First-principles data

PBE run on InGaNAs (P3m1) finished: formation energy = -0.07 eV per atom
rSCAN run on Sn2Ge2S3Te (Pm) (remark: doubtful: it includes the strain energy of another functional's geometry) finished: formation energy = -0.25 eV per atom
PBEsol run on Sr4Te3Se (Pm-3m) finished: formation energy = -1.79 eV per atom
PBEsol run on tetragonal tungstia (P4/ncc) finished: formation energy = -2.20 eV per atom [lab value: WO3 (P21/c): formation enthalpy -201.45 kcal/mol, or -2.1839 eV/atom (298 K, yellow form)]